Calculated properties

third transition state in the aqueous cleavage of the Si-As bond of SiF3-AsH2 (a cluster model of arsenic-doped silicon) by F⁻, 3 further explicit waters, etchant at 1 mol/L, associative path; at this point: Si-As breaks and 2 H transfers | B3LYP-D4/C-PCM | Si–As_LG distance (LG: leaving group): 3.572 angstrom | imaginary frequency magnitude: 53 cm⁻¹